Simulation summary

With HSE, we obtain for Sc6Se5S (space group C2/m) a calculated energy band gap of 0.00 eV.